Computed values

With TASK, we obtain for trigonal PRbSn [P3m1, #156] a hole mass (harmonic mean over directions) of 0.659 m_e. With rVV10, we obtain for hexagonal ordered GaTe0.5S0.5 [P6_3mc, #186] (at 1 GPa) a lowest optical phonon at the zone centre (negative if imaginary) of 20.32 cm⁻¹. With PBEsol, we obtain for tetragonal As2Ga3N [I-4m2, #119] (remark: without LO-TO splitting) a highest zone-center phonon frequency of 435 cm-1. With HSE06, we obtain for rhombohedral C2Ge2Hf5Sn [R3m, #160] a formation energy of -0.08 eV/atom. Calculations on tetragonal ordered BaSe0.5Te0.5 [P4/mmm, #123] with LAK yield a calculated band gap of 2.25 eV. With r2SCAN, we obtain for Ba3SiO [Imma] (at 6 GPa) a volume of 27.5 Å³/atom. Calculations on rhombohedral CInOY [R-3m, #166] with PBEsol yield an elastic constant C13 of 83.28 GPa, an elastic constant C33 of 216.3 GPa, an elastic constant C44 of 54.40 GPa, a Poisson's ratio (Hill average) of 0.271, a longitudinal speed of sound in a polycrystal of 6.130 km/s and a transverse speed of sound in a polycrystal of 3.434 km/s. With r2SCAN+rVV10, we obtain for Cs2MnF5 [P4/mmm] a largest spin moment on one atom of 3.407 μB.